{"compound": "Cd6S5Se", "space_group": "R3", "system": "In(Cd) center (site 1 of 4), substitution level 1/12", "method": "OFR2", "remark": "doubtful: it includes the strain energy of another functional's geometry", "energy of substitution [eV]": 1.0}
{"compound": "Al4Ca2CuPt3", "space_group": "P-4m2", "system": "neutral Ca(Pt) center (4-fold site), supercell size: 30 atoms", "method": "HSEsol", "density of states N(E) averaged over approximately E_F ± 0.4 eV [states/eV per atom]": 0.402}
{"compound": "MoSi4Ti(001) slab", "space_group": "C2/m", "system": "21.2 Å thick film", "method": "HSE03", "calculated band gap [eV]": 0.0}
{"compound": "N3ScY2", "space_group": "Immm", "method": "HISS", "calculated band gap [eV]": 1.6}
{"compound": "GaIrO6Sr2", "space_group": "C2/m", "method": "MACE-MPA-0 (machine-learned potential)", "cell volume per atom [Å^3/atom]": 12}
{"compound": "MoPt2Ag", "space_group": "P4/mmm", "system": "(110) surface, 3.9 Å film", "method": "PET-MAD-S 1.6 (machine-learned potential)", "surface energy γ [J/m^2]": 2.0}
{"compound": "AuLa5Pd2", "space_group": "I4/mcm", "system": "neutral V(Pd) center, supercell size: 32 atoms", "method": "r2SCAN meta-GGA", "average outward displacement of the defect's nearest neighbors [angstrom]": 0.031, "largest displacement of a host atom [angstrom]": 0.431}
{"compound": "CoNi2", "space_group": "I4_1/amd", "method": "PET-OMat-S (machine-learned potential)", "remark": "without LO-TO splitting", "highest Γ-point phonon frequency [cm-1]": 275}
{"compound": "C2TiV(11-20) slab", "space_group": "P6_3/mmc", "system": "7.4 Å thick film", "method": "WC", "magnetization M [Bohr magnetons per atom]": 0.1}
{"compound": "LAO(010) slab", "space_group": "C2/c", "system": "9.8 Å thick film", "observed": "bulk LaAlO3 (perovskite, R-3c): band gap = 5.6 eV", "method": "PBEsol+D3", "calculated band gap [eV]": 2.9}
{"compound": "TiCrAl6", "space_group": "P4/mmm", "system": "neutral Cr-on-Al antisite (next to 8 Al, 2 Cr and 2 Ti), 32-atom cell, from the pure elements", "method": "r2SCAN meta-GGA", "remark": "doubtful: it includes the strain energy of another functional's geometry", "E_f [eV]": 1.3}
{"compound": "BiZr8", "space_group": "I4/mmm", "method": "DFT (PBEsol)", "minimum optical phonon frequency ω_min at the Γ point (imaginary modes negative) [cm-1]": 37.37}
{"compound": "Ba2S3Y", "system": "(010)-oriented slab, about 13 Å thick, orientation given in the ordered crystal's axes, with selenium in place of the outermost sulfur", "method": "DFT (PBEsol)", "calculated band gap [eV]": 0.0}
{"compound": "CoSn2", "system": "(100) film, about 13 Å thick, with Ge for the outermost Sn", "method": "DFT-LDA", "calculated band gap [eV]": 0.0}
{"compound": "K2PbHfSe4", "space_group": "P2/m", "method": "r2SCAN meta-GGA", "calculated largest spacing between adjacent energy levels near the Fermi level [eV]": 0.822, "calculated occupied-unoccupied gap [eV]": 0.822}
{"compound": "Pd3Se", "space_group": "P1", "system": "neutral V(Se) center, supercell size: 32 atoms", "method": "DFT (PBEsol)", "density of states N(E) averaged over approximately E_F ± 0.4 eV [states/eV per atom]": 0.647}
{"compound": "AlAs4B3", "space_group": "R3m", "system": "Te(As) center (site 4 of 4), substitution level 1/16", "method": "r²SCAN+D4", "energy of substitution [eV]": 2.1}
{"compound": "HfPV2(100) slab", "space_group": "Cmcm", "system": "8.3 Å thick film", "method": "r²SCAN+SOC", "electron work function [eV]": 3.6}
{"compound": "Ni2ScZn10", "space_group": "P-1", "system": "neutral V(Zn) center (site 5 of 6), supercell size: 26 atoms", "method": "DFT (PBEsol)", "density of states N(E) averaged over approximately E_F ± 0.4 eV [states/eV per atom]": 0.442}
{"compound": "AgSbH4F2", "space_group": "I4/mmm", "method": "HSE06 hybrid DFT", "remark": "doubtful: it includes the strain energy of another functional's geometry", "E_f [eV/atom]": -0.4}
{"compound": "AgPtZr4", "space_group": "P4/mmm", "method": "r2SCAN meta-GGA", "a-axis lattice constant [angstrom]": 3.333, "unit-cell parameter c [angstrom]": 11.18, "theoretical density [g/cm^3]": 8.931, "avg. NN distance r_NN [angstrom]": 2.952, "closest atom–atom distance [angstrom]": 2.885}
{"compound": "Ir10MoV", "space_group": "Imm2", "method": "HSE06 hybrid DFT", "remark": "doubtful: it includes the strain energy of another functional's geometry", "E_f [eV/atom]": -0.3}
{"compound": "Cu4Ni7PdSn4", "space_group": "Pmmm", "method": "r²SCAN+rVV10", "density of states N(E) averaged over approximately E_F ± 0.4 eV [states/eV per atom]": 0.532, "excess enthalpy over a mechanical mixture of Pmmm Pd2CuSn and Pmmm Ni2CuSn [meV/atom]": 14.24}
{"compound": "RuCuAl4", "space_group": "I4/mmm", "system": "neutral Al-on-Ru antisite, 24-atom cell, from the pure elements", "method": "PET-OMat-S (machine-learned potential)", "E_f [eV]": 2.7}